Simulation summary

formula, system, functional, remark, result
monoclinic HfO2, "hafnium-site aluminum neighboring hafnium-site zirconium, defect charge of -1", r²SCAN, -, "q_Bader(O) for one atom 3.0 Å from the defect center (higher of 2 distinct values at this distance) -1.30 e; Q_Hf (Bader, single atom at r = 3.0 Å from the defect centre) 2.64 e; Q_O (Bader, single atom at r = 3.1 Å from the defect centre) -1.43 e; Q_O (Bader, single atom at r = 3.2 Å from the defect centre) -1.30 e; Q_O (Bader, single atom at r = 3.5 Å from the defect centre) -1.42 e; Q_O (Bader, single atom at r = 3.8 Å from the defect centre) -1.35 e"
α-cristobalite SiO2(101) with a single-silanol density of 4.9 nm⁻², "reaction O-WCl5* + H2O → O-WCl4(OH)* + HCl (co-reactant's ligand exchange; following O-H* + WCl6 → O-WCl5* + HCl; the grafted W is bonded to one O of the surface), in-plane supercell area of 1.63 nm²", RPBE//r2SCAN+rVV10, r2SCAN+rVV10 missed its lab check on barriers, "ΔE‡ relative to the adsorbed reactants 1.34 eV; saddle-point energy relative to the reactant asymptote 0.95 eV; activation barrier for the reverse reaction, starting from the adsorbed products 1.12 eV"